Relaxed structures from a DFT study of CH3Cl adsorbed on Al/Cu-terminated η2-CuAl(001) (axes b < c < a)

They can include metastable forms and reference structures, such as a clean host or a free molecule. Learned potentials proposed many of the starting structures, and made any amorphous part.

A slab (Al60CClCu55H3), relaxed in rev-vdW-DF2 with the first 80 atoms held:
120
Lattice="11.861 0 0 -5.7262 10.3872 0 0 0 30" pbc="T T F"
Al 3.222 1.439 6
Cu 5.719 1.651 6.026
Al -0.295 3.516 6
Cu 2.202 3.728 6.026
Al 8.048 5.594 6
Cu -1.315 5.806 6.026
Al 4.531 7.671 6
Cu 7.028 7.883 6.026
Al 1.013 9.749 6
Cu 3.511 9.961 6.026
Al 8.217 1.863 6.053
Al 4.699 3.94 6.053
Al 1.182 6.018 6.053
Al -2.335 8.095 6.053
Al 6.008 10.173 6.053
Cu 1.074 1.818 7.314
Cu 9.417 3.895 7.314
Cu 5.9 5.973 7.314
Cu 2.382 8.05 7.314
Cu -1.135 10.128 7.314
Cu 10.333 1.429 7.399
Cu 6.815 3.507 7.399
Cu 3.298 5.584 7.399
Cu -0.219 7.662 7.399
Cu -3.737 9.739 7.399
Al 5.745 1.694 8.638
Al 2.228 3.772 8.638
Al -1.29 5.849 8.638
Al 7.054 7.926 8.638
Al 3.536 10.004 8.638
Al 2.954 0.985 8.86
Al -0.563 3.063 8.86
Al 7.78 5.14 8.86
Al 4.263 7.217 8.86
Al 0.745 9.295 8.86
Al 0.163 0.276 9.083
Al 8.507 2.353 9.083
Al 4.989 4.431 9.083
Al 1.472 6.508 9.083
Al -2.046 8.586 9.083
Cu 7.436 0.541 10.321
Cu 3.919 2.618 10.321
Cu 0.401 4.696 10.321
Cu -3.116 6.773 10.321
Cu 5.227 8.851 10.321
Cu 4.834 0.152 10.406
Cu 1.317 2.229 10.406
Cu -2.201 4.307 10.406
Cu 6.143 6.384 10.406
Cu 2.625 8.462 10.406
Al 9.552 0.107 11.668
Cu 0.189 0.319 11.694
Al 2.686 0.531 11.72
Al 6.035 2.185 11.668
Cu 8.532 2.397 11.694
Al -0.832 2.608 11.72
Al 2.517 4.262 11.668
Cu 5.015 4.474 11.694
Al 7.512 4.686 11.72
Al -1 6.34 11.668
Cu 1.497 6.551 11.694
Al 3.995 6.763 11.72
Al -4.518 8.417 11.668
Cu -2.02 8.629 11.694
Al 0.477 8.841 11.72
Cu 7.404 0.486 12.982
Cu 3.886 2.564 12.982
Cu 0.369 4.641 12.982
Cu -3.148 6.718 12.982
Cu 5.195 8.796 12.982
Cu 4.802 0.097 13.067
Cu 1.284 2.175 13.067
Cu -2.233 4.252 13.067
Cu 6.111 6.33 13.067
Cu 2.593 8.407 13.067
Al 0.214 0.362 14.305
Al 8.557 2.44 14.305
Al 5.04 4.517 14.305
Al 1.523 6.595 14.305
Al -1.995 8.672 14.305
Al 5.784 1.761 14.531
Al 2.271 3.839 14.531
Al -1.251 5.92 14.53
Al 7.093 7.993 14.531
Al 3.574 10.067 14.534
Al 2.986 1.038 14.761
Al -0.531 3.118 14.765
Al 7.812 5.193 14.761
Al 4.295 7.266 14.753
Al 0.772 9.347 14.752
Cu 10.252 1.293 16.075
Cu 6.733 3.37 16.073
Cu 3.205 5.457 16.077
Cu -0.286 7.519 16.076
Cu -3.816 9.601 16.074
Cu 7.697 0.979 16.177
Cu 4.18 3.06 16.183
Cu 0.658 5.131 16.166
Cu -2.856 7.215 16.183
Cu 5.485 9.291 16.177
Al 0.591 0.999 17.119
Al 8.933 3.077 17.12
Al 5.405 5.153 17.123
Al -1.615 9.299 17.122
Cu 3.051 1.14 17.268
Al 5.521 1.305 17.308
Cu -0.468 3.224 17.277
Al 2.003 3.386 17.303
Cu 7.869 5.3 17.268
Al -1.52 5.465 17.301
Al 1.863 7.171 17.263
Cu 4.35 7.374 17.257
Al 6.82 7.542 17.307
Cu 0.84 9.448 17.256
Al 3.291 9.589 17.29
Cl 1.385 6.386 19.719
H 1.56 8.658 20.404
H 3.147 7.798 20.472
C 2.079 7.741 20.705
H 1.898 7.492 21.754

A slab (Al60CClCu55H3), relaxed in rev-vdW-DF2 with the first 80 atoms held:
120
Lattice="11.861 0 0 -5.7262 10.3872 0 0 0 30" pbc="T T F"
Al 3.222 1.439 6
Cu 5.719 1.651 6.026
Al -0.295 3.516 6
Cu 2.202 3.728 6.026
Al 8.048 5.594 6
Cu -1.315 5.806 6.026
Al 4.531 7.671 6
Cu 7.028 7.883 6.026
Al 1.013 9.749 6
Cu 3.511 9.961 6.026
Al 8.217 1.863 6.053
Al 4.699 3.94 6.053
Al 1.182 6.018 6.053
Al -2.335 8.095 6.053
Al 6.008 10.173 6.053
Cu 1.074 1.818 7.314
Cu 9.417 3.895 7.314
Cu 5.9 5.973 7.314
Cu 2.382 8.05 7.314
Cu -1.135 10.128 7.314
Cu 10.333 1.429 7.399
Cu 6.815 3.507 7.399
Cu 3.298 5.584 7.399
Cu -0.219 7.662 7.399
Cu -3.737 9.739 7.399
Al 5.745 1.694 8.638
Al 2.228 3.772 8.638
Al -1.29 5.849 8.638
Al 7.054 7.926 8.638
Al 3.536 10.004 8.638
Al 2.954 0.985 8.86
Al -0.563 3.063 8.86
Al 7.78 5.14 8.86
Al 4.263 7.217 8.86
Al 0.745 9.295 8.86
Al 0.163 0.276 9.083
Al 8.507 2.353 9.083
Al 4.989 4.431 9.083
Al 1.472 6.508 9.083
Al -2.046 8.586 9.083
Cu 7.436 0.541 10.321
Cu 3.919 2.618 10.321
Cu 0.401 4.696 10.321
Cu -3.116 6.773 10.321
Cu 5.227 8.851 10.321
Cu 4.834 0.152 10.406
Cu 1.317 2.229 10.406
Cu -2.201 4.307 10.406
Cu 6.143 6.384 10.406
Cu 2.625 8.462 10.406
Al 9.552 0.107 11.668
Cu 0.189 0.319 11.694
Al 2.686 0.531 11.72
Al 6.035 2.185 11.668
Cu 8.532 2.397 11.694
Al -0.832 2.608 11.72
Al 2.517 4.262 11.668
Cu 5.015 4.474 11.694
Al 7.512 4.686 11.72
Al -1 6.34 11.668
Cu 1.497 6.551 11.694
Al 3.995 6.763 11.72
Al -4.518 8.417 11.668
Cu -2.02 8.629 11.694
Al 0.477 8.841 11.72
Cu 7.404 0.486 12.982
Cu 3.886 2.564 12.982
Cu 0.369 4.641 12.982
Cu -3.148 6.718 12.982
Cu 5.195 8.796 12.982
Cu 4.802 0.097 13.067
Cu 1.284 2.175 13.067
Cu -2.233 4.252 13.067
Cu 6.111 6.33 13.067
Cu 2.593 8.407 13.067
Al 0.214 0.362 14.305
Al 8.557 2.44 14.305
Al 5.04 4.517 14.305
Al 1.523 6.595 14.305
Al -1.995 8.672 14.305
Al 5.783 1.758 14.534
Al 2.266 3.838 14.531
Al -1.247 5.917 14.531
Al 7.092 7.997 14.53
Al 3.576 10.07 14.531
Al 2.981 1.037 14.752
Al -0.532 3.116 14.761
Al 7.813 5.195 14.765
Al 4.294 7.271 14.761
Al 0.778 9.344 14.753
Cu 10.253 1.291 16.073
Cu 6.735 3.37 16.075
Cu 3.215 5.448 16.073
Cu -0.312 7.535 16.077
Cu -3.803 9.596 16.076
Cu 7.694 0.982 16.177
Cu 4.18 3.057 16.177
Cu 0.662 5.137 16.183
Cu -2.859 7.208 16.166
Cu 5.487 9.292 16.183
Al 0.594 0.989 17.122
Al 8.934 3.077 17.12
Al 5.415 5.155 17.12
Al 1.888 7.23 17.123
Cu 3.048 1.138 17.256
Al 5.5 1.28 17.289
Cu -0.466 3.218 17.268
Al 2.004 3.382 17.308
Cu 7.875 5.301 17.277
Al -1.515 5.463 17.303
Cu 4.351 7.378 17.268
Al 6.823 7.543 17.302
Al -1.655 9.248 17.263
Cu 0.833 9.452 17.257
Al 3.303 9.62 17.307
Cl -2.13 8.47 19.721
H 3.849 0.344 20.416
H -0.314 9.825 20.451
C -1.38 9.799 20.702
H -1.548 9.548 21.753

A slab (Al60CClCu55H3), relaxed in rev-vdW-DF2 with the first 80 atoms held:
120
Lattice="11.861 0 0 -5.7262 10.3872 0 0 0 30" pbc="T T F"
Al 3.222 1.439 6
Cu 5.719 1.651 6.026
Al -0.295 3.516 6
Cu 2.202 3.728 6.026
Al 8.048 5.594 6
Cu -1.315 5.806 6.026
Al 4.531 7.671 6
Cu 7.028 7.883 6.026
Al 1.013 9.749 6
Cu 3.511 9.961 6.026
Al 8.217 1.863 6.053
Al 4.699 3.94 6.053
Al 1.182 6.018 6.053
Al -2.335 8.095 6.053
Al 6.008 10.173 6.053
Cu 1.074 1.818 7.314
Cu 9.417 3.895 7.314
Cu 5.9 5.973 7.314
Cu 2.382 8.05 7.314
Cu -1.135 10.128 7.314
Cu 10.333 1.429 7.399
Cu 6.815 3.507 7.399
Cu 3.298 5.584 7.399
Cu -0.219 7.662 7.399
Cu -3.737 9.739 7.399
Al 5.745 1.694 8.638
Al 2.228 3.772 8.638
Al -1.29 5.849 8.638
Al 7.054 7.926 8.638
Al 3.536 10.004 8.638
Al 2.954 0.985 8.86
Al -0.563 3.063 8.86
Al 7.78 5.14 8.86
Al 4.263 7.217 8.86
Al 0.745 9.295 8.86
Al 0.163 0.276 9.083
Al 8.507 2.353 9.083
Al 4.989 4.431 9.083
Al 1.472 6.508 9.083
Al -2.046 8.586 9.083
Cu 7.436 0.541 10.321
Cu 3.919 2.618 10.321
Cu 0.401 4.696 10.321
Cu -3.116 6.773 10.321
Cu 5.227 8.851 10.321
Cu 4.834 0.152 10.406
Cu 1.317 2.229 10.406
Cu -2.201 4.307 10.406
Cu 6.143 6.384 10.406
Cu 2.625 8.462 10.406
Al 9.552 0.107 11.668
Cu 0.189 0.319 11.694
Al 2.686 0.531 11.72
Al 6.035 2.185 11.668
Cu 8.532 2.397 11.694
Al -0.832 2.608 11.72
Al 2.517 4.262 11.668
Cu 5.015 4.474 11.694
Al 7.512 4.686 11.72
Al -1 6.34 11.668
Cu 1.497 6.551 11.694
Al 3.995 6.763 11.72
Al -4.518 8.417 11.668
Cu -2.02 8.629 11.694
Al 0.477 8.841 11.72
Cu 7.404 0.486 12.982
Cu 3.886 2.564 12.982
Cu 0.369 4.641 12.982
Cu -3.148 6.718 12.982
Cu 5.195 8.796 12.982
Cu 4.802 0.097 13.067
Cu 1.284 2.175 13.067
Cu -2.233 4.252 13.067
Cu 6.111 6.33 13.067
Cu 2.593 8.407 13.067
Al 0.214 0.362 14.305
Al 8.557 2.44 14.305
Al 5.04 4.517 14.305
Al 1.523 6.595 14.305
Al -1.995 8.672 14.305
Al 5.787 1.758 14.534
Al 2.269 3.836 14.536
Al -1.251 5.913 14.541
Al 7.093 7.994 14.536
Al 3.57 10.073 14.537
Al 2.97 1.041 14.748
Al -0.531 3.118 14.76
Al 7.811 5.197 14.764
Al 4.297 7.27 14.759
Al 0.787 9.341 14.755
Cu 10.259 1.294 16.071
Cu 6.733 3.372 16.074
Cu 3.221 5.451 16.073
Cu -0.3 7.533 16.076
Cu -3.812 9.605 16.074
Cu 7.692 0.999 16.206
Cu 4.188 3.055 16.176
Cu 0.67 5.142 16.187
Cu -2.85 7.224 16.19
Cu 5.489 9.296 16.183
Al 0.597 1.006 17.119
Al 8.96 3.113 17.062
Al 5.422 5.162 17.116
Al 1.902 7.24 17.117
Al -1.609 9.326 17.139
Cu 3.051 1.151 17.253
Cu -0.454 3.231 17.27
Al 2.02 3.392 17.32
Cu 7.88 5.311 17.276
Al -1.503 5.484 17.328
Cu 4.36 7.383 17.268
Al 6.831 7.553 17.317
Cu 0.843 9.465 17.262
Al 3.309 9.628 17.315
Al 5.525 1.334 17.373
H 7.897 1.225 19.838
Cl 5.695 2.116 19.842
H 7.886 3.035 19.958
C 7.444 2.099 20.319
H 7.477 2.028 21.41

A slab (Al60CClCu55H3), relaxed in rev-vdW-DF2 with the first 80 atoms held:
120
Lattice="11.861 0 0 -5.7262 10.3872 0 0 0 30" pbc="T T F"
Al 3.222 1.439 6
Cu 5.719 1.651 6.026
Al -0.295 3.516 6
Cu 2.202 3.728 6.026
Al 8.048 5.594 6
Cu -1.315 5.806 6.026
Al 4.531 7.671 6
Cu 7.028 7.883 6.026
Al 1.013 9.749 6
Cu 3.511 9.961 6.026
Al 8.217 1.863 6.053
Al 4.699 3.94 6.053
Al 1.182 6.018 6.053
Al -2.335 8.095 6.053
Al 6.008 10.173 6.053
Cu 1.074 1.818 7.314
Cu 9.417 3.895 7.314
Cu 5.9 5.973 7.314
Cu 2.382 8.05 7.314
Cu -1.135 10.128 7.314
Cu 10.333 1.429 7.399
Cu 6.815 3.507 7.399
Cu 3.298 5.584 7.399
Cu -0.219 7.662 7.399
Cu -3.737 9.739 7.399
Al 5.745 1.694 8.638
Al 2.228 3.772 8.638
Al -1.29 5.849 8.638
Al 7.054 7.926 8.638
Al 3.536 10.004 8.638
Al 2.954 0.985 8.86
Al -0.563 3.063 8.86
Al 7.78 5.14 8.86
Al 4.263 7.217 8.86
Al 0.745 9.295 8.86
Al 0.163 0.276 9.083
Al 8.507 2.353 9.083
Al 4.989 4.431 9.083
Al 1.472 6.508 9.083
Al -2.046 8.586 9.083
Cu 7.436 0.541 10.321
Cu 3.919 2.618 10.321
Cu 0.401 4.696 10.321
Cu -3.116 6.773 10.321
Cu 5.227 8.851 10.321
Cu 4.834 0.152 10.406
Cu 1.317 2.229 10.406
Cu -2.201 4.307 10.406
Cu 6.143 6.384 10.406
Cu 2.625 8.462 10.406
Al 9.552 0.107 11.668
Cu 0.189 0.319 11.694
Al 2.686 0.531 11.72
Al 6.035 2.185 11.668
Cu 8.532 2.397 11.694
Al -0.832 2.608 11.72
Al 2.517 4.262 11.668
Cu 5.015 4.474 11.694
Al 7.512 4.686 11.72
Al -1 6.34 11.668
Cu 1.497 6.551 11.694
Al 3.995 6.763 11.72
Al -4.518 8.417 11.668
Cu -2.02 8.629 11.694
Al 0.477 8.841 11.72
Cu 7.404 0.486 12.982
Cu 3.886 2.564 12.982
Cu 0.369 4.641 12.982
Cu -3.148 6.718 12.982
Cu 5.195 8.796 12.982
Cu 4.802 0.097 13.067
Cu 1.284 2.175 13.067
Cu -2.233 4.252 13.067
Cu 6.111 6.33 13.067
Cu 2.593 8.407 13.067
Al 0.214 0.362 14.305
Al 8.557 2.44 14.305
Al 5.04 4.517 14.305
Al 1.523 6.595 14.305
Al -1.995 8.672 14.305
Al 5.781 1.757 14.536
Al 2.267 3.836 14.532
Al -1.245 5.92 14.528
Al 7.092 7.998 14.532
Al 3.575 10.069 14.531
Al 2.978 1.035 14.75
Al -0.534 3.117 14.761
Al 7.814 5.193 14.763
Al 4.297 7.271 14.761
Al 0.777 9.342 14.755
Cu 10.253 1.29 16.072
Cu 6.734 3.369 16.075
Cu 3.218 5.447 16.071
Cu -0.318 7.535 16.092
Cu -3.8 9.593 16.089
Cu 7.693 0.981 16.173
Cu 4.182 3.058 16.179
Cu 0.663 5.136 16.18
Cu -2.861 7.208 16.16
Cu 5.488 9.292 16.182
Al 0.593 0.992 17.12
Al 8.931 3.07 17.121
Al 5.415 5.154 17.121
Al 1.898 7.237 17.105
Cu 3.046 1.144 17.248
Al 5.502 1.282 17.298
Cu -0.467 3.217 17.269
Al 2.003 3.385 17.308
Cu 7.872 5.298 17.275
Al -1.524 5.453 17.283
Cu 4.356 7.379 17.269
Al 6.827 7.542 17.305
Al -1.647 9.264 17.272
Cu 0.838 9.453 17.259
Al 3.307 9.624 17.311
Cl -2.16 8.785 19.786
H 0.126 8.18 19.998
H -0.971 6.744 20.086
C -0.799 7.774 20.421
H -0.824 7.855 21.512

A slab (Al60CClCu55H3), relaxed in rev-vdW-DF2 with the first 80 atoms held:
120
Lattice="11.861 0 0 -5.7262 10.3872 0 0 0 30" pbc="T T F"
Al 3.222 1.439 6
Cu 5.719 1.651 6.026
Al -0.295 3.516 6
Cu 2.202 3.728 6.026
Al 8.048 5.594 6
Cu -1.315 5.806 6.026
Al 4.531 7.671 6
Cu 7.028 7.883 6.026
Al 1.013 9.749 6
Cu 3.511 9.961 6.026
Al 8.217 1.863 6.053
Al 4.699 3.94 6.053
Al 1.182 6.018 6.053
Al -2.335 8.095 6.053
Al 6.008 10.173 6.053
Cu 1.074 1.818 7.314
Cu 9.417 3.895 7.314
Cu 5.9 5.973 7.314
Cu 2.382 8.05 7.314
Cu -1.135 10.128 7.314
Cu 10.333 1.429 7.399
Cu 6.815 3.507 7.399
Cu 3.298 5.584 7.399
Cu -0.219 7.662 7.399
Cu -3.737 9.739 7.399
Al 5.745 1.694 8.638
Al 2.228 3.772 8.638
Al -1.29 5.849 8.638
Al 7.054 7.926 8.638
Al 3.536 10.004 8.638
Al 2.954 0.985 8.86
Al -0.563 3.063 8.86
Al 7.78 5.14 8.86
Al 4.263 7.217 8.86
Al 0.745 9.295 8.86
Al 0.163 0.276 9.083
Al 8.507 2.353 9.083
Al 4.989 4.431 9.083
Al 1.472 6.508 9.083
Al -2.046 8.586 9.083
Cu 7.436 0.541 10.321
Cu 3.919 2.618 10.321
Cu 0.401 4.696 10.321
Cu -3.116 6.773 10.321
Cu 5.227 8.851 10.321
Cu 4.834 0.152 10.406
Cu 1.317 2.229 10.406
Cu -2.201 4.307 10.406
Cu 6.143 6.384 10.406
Cu 2.625 8.462 10.406
Al 9.552 0.107 11.668
Cu 0.189 0.319 11.694
Al 2.686 0.531 11.72
Al 6.035 2.185 11.668
Cu 8.532 2.397 11.694
Al -0.832 2.608 11.72
Al 2.517 4.262 11.668
Cu 5.015 4.474 11.694
Al 7.512 4.686 11.72
Al -1 6.34 11.668
Cu 1.497 6.551 11.694
Al 3.995 6.763 11.72
Al -4.518 8.417 11.668
Cu -2.02 8.629 11.694
Al 0.477 8.841 11.72
Cu 7.404 0.486 12.982
Cu 3.886 2.564 12.982
Cu 0.369 4.641 12.982
Cu -3.148 6.718 12.982
Cu 5.195 8.796 12.982
Cu 4.802 0.097 13.067
Cu 1.284 2.175 13.067
Cu -2.233 4.252 13.067
Cu 6.111 6.33 13.067
Cu 2.593 8.407 13.067
Al 0.214 0.362 14.305
Al 8.557 2.44 14.305
Al 5.04 4.517 14.305
Al 1.523 6.595 14.305
Al -1.995 8.672 14.305
Al 5.782 1.758 14.534
Al 2.267 3.838 14.531
Al -1.247 5.917 14.53
Al 7.092 7.997 14.531
Al 3.576 10.07 14.531
Al 2.981 1.037 14.753
Al -0.532 3.116 14.761
Al 7.813 5.195 14.765
Al 4.294 7.271 14.76
Al 0.778 9.343 14.752
Cu 10.254 1.291 16.073
Cu 6.735 3.37 16.075
Cu 3.216 5.448 16.073
Cu -0.312 7.534 16.076
Cu -3.803 9.596 16.077
Cu 7.694 0.982 16.177
Cu 4.18 3.057 16.177
Cu 0.663 5.137 16.183
Cu -2.859 7.208 16.165
Cu 5.488 9.292 16.183
Al 0.594 0.989 17.123
Al 8.934 3.076 17.12
Al 5.416 5.155 17.119
Al 1.888 7.23 17.122
Cu 3.049 1.137 17.257
Al 5.5 1.28 17.29
Cu -0.466 3.217 17.268
Al 2.004 3.381 17.307
Cu 7.876 5.301 17.277
Al -1.515 5.462 17.301
Cu 4.352 7.378 17.267
Al 6.824 7.543 17.303
Al -1.654 9.248 17.263
Cu 0.834 9.451 17.256
Al 3.304 9.62 17.308
Cl -2.105 8.45 19.719
H -0.202 9.707 20.394
H 4.001 0.287 20.477
C -1.253 9.713 20.702
H -1.375 9.431 21.752
